Computed values

compound & symmetry & system & functional & computed band gap [eV] \\
\hline
BaNi$_{2}$P$_{2}$O$_{8}$ & R$\bar{3}$ & +0.5% biaxial strain in the (10-10) plane & vdW-DF-cx & 1.47 \\